[DFT (r2SCAN)] Ge₃Si₃Y₁₀ (P6̄2m): particle elongation (Gibbs–Wulff construction) = 1, ECS flatness = 1.25, Wulff area ratio A_{hkl}/A_total for the dominant form = 32 %, Wulff-averaged surface energy = 1.303 J/m^2, formation energy of a 5 nm nanoparticle = -0.604 eV/atom, Wulff crystal sphericity = 0.97
[hybrid DFT (HSE06)] Nd₂S₂Te (Pnma) (remark: 4f levels left out): calculated energy gap = 0.70 eV
[hybrid DFT (HSE06)] Cr₈LaO₄₈Sc₇Te₈ (P1̄): maximum magnetic moment on an individual atom = 2.42 μ_B, magnetization = 0.00 T, energy change from FM to the most stable non-FM ordering = -5 meV per magnetic atom
[DFT (r2SCAN)] B₂Ni₅ (C2/c), C interstitial defect: binding energy of an extra carbon atom to the host lattice = -1.16 eV, partial atomic volume of a single added C atom = 6.4 Å^3, total magnetic moment of the cell with one extra C atom relative to the pristine cell = 0.00 μ_B
[DFT (r2SCAN)] Ge₂Ni₃ (R3̄m): net spin moment = 0.00 μ_B/atom
[DFT (r2SCAN)] α-Bi₂Pd, H interstitial defect: binding energy of an extra hydrogen atom to the host lattice = -0.61 eV, partial atomic volume of a single added H atom = 5.8 Å^3, total magnetic moment of the cell with one extra H atom relative to the pristine cell = 0.00 μ_B
[the study of a defect (r²SCAN, against HSE06's band edges)] Bi₃O₆Sc (R3̄), Pd incorporated on the Bi sublattice: ΔEf of the defect at midgap under optimal growth conditions for its formation = 0.92 eV
[r²SCAN+rVV10] Se₃SnTb₄ (I4/mmm) (remark: 4f moments left out): net spin moment = 0.00 μ_B/atom
[DFT (r2SCAN)] CMgSc₂ (R3̄m): net spin moment = 0.00 μ_B/atom
[DFT (r2SCAN)] CoGd₃Ge₂ (Pnma): bulk modulus = 72 GPa
[r²SCAN+D4] BrNU (R3̄m): theoretical density = 8.51 g/cm³, ΔE vs. competing phases = 24 meV atom⁻¹, density of states at the Fermi energy = 0.75 per eV per atom
[r²SCAN+U+rVV10] Sr2CuO3 (Immm), (001) surface: ionisation energy = 3.14 eV
[DFT (r2SCAN)] rock-salt ScSe: particle elongation (Gibbs–Wulff construction) = 1, ECS flatness = 1, Wulff area ratio A_{hkl}/A_total for the dominant form = 100 %, Wulff-averaged surface energy = 0.443 J/m^2, formation energy of a 5 nm nanoparticle = -1.718 eV/atom
[hybrid DFT (HSE06)] Pr7ScNi8Bi8 (F-43m) (remark: 4f moments left out): net spin moment = 0.00 μ_B/atom
[DFT (LDA)] γ-Nb4N3 (I4/mmm), (100) surface: work function = 3.50 eV
[r²SCAN+U] Li₄Mn₃Ni₃O₁₂ (P1̄) (remark: the magnetic order is undecided): maximum magnetic moment on an individual atom = 2.65 μ_B, magnetization = 0.51 T, energy change from FM to the most stable non-FM ordering = -5 meV per magnetic atom
[vdW-DF-cx] AsO₂Tl (Cc): ΔEf = -1.10 eV/atom
[r²SCANh] Be15CdSi16As16P16 (P1): calculated energy gap = 1.79 eV
[r²SCAN+rVV10] CuK₅O₂S (P4/mmm): ΔEf = -1.23 eV/atom
[DFT (r2SCAN)] Ca₄Nb₂O₉ (P2₁/c): volume per atom = 12.8 Å^3/atom
[DFT (r2SCAN)] Si₆Ta₃V₇(110) surface (Cm): E_surf = 2.45 J/m^2
[DFT (r2SCAN)] CdGe₈Mn₃O₄S₂₄Sr₈ (I4̄): ΔEf = -1.45 eV/atom
[DFT (r2SCAN)] Ho₂Ni₂Pb (Cmmm): ΔEf = -0.55 eV/atom
[DFT (r2SCAN)] B1 InP, B interstitial defect (remark: sensitive to the k-mesh): binding energy of an extra boron atom to the host lattice = -0.51 eV
[DFT (r2SCAN)] Sc2RuSi2 (C2/m): shear modulus = 76 GPa, Young's modulus E = 190 GPa
[DFT (r2SCAN)] Co₄In₁₃ (C2/m): volume per atom = 20.9 Å^3/atom
[DFT (r2SCAN)] BCu₂GaO₅ ludwigite: shear modulus = 56.1 GPa, Young's modulus E = 150 GPa
[DFT (r2SCAN)] Be₃₅NiSe₃₆ (P1): bulk modulus = 58 GPa
[r²SCAN+rVV10] AsCl₅Cs₂ (I4mm): ΔEf = -1.66 eV/atom
[an optimally tuned hybrid (PBE-based)] AlLuO₃ (P6₃cm): optimally tuned αSR = 32.1 %, quadratic spread of the Wannier function used to tune the functional = 0.94 Å²
[r²SCAN+rVV10] Ca5Sb2Te2 (C2/m), neutral Te vacancy, Te-rich: E_f = 3.63 eV
[r²SCAN+rVV10] CuScSrTe₃(011) surface (Cmcm): E_surf = 0.50 J/m^2